Al on Ge's site in stannite Ag2CdGeSe4 (I-42m) (in the growth that favours it most) was studied in r²SCAN+rVV10 with HSE06 band edges, where its defect formation energy with EF halfway between the VBM and CBM equals 0.38 eV.

H at an interstitial site in baddeleyite-type niobium oxynitride (#14) (in the growth that favours it most) was studied in r²SCAN with HSE06 band edges, where its defect formation energy with EF halfway between the VBM and CBM equals 0.57 eV.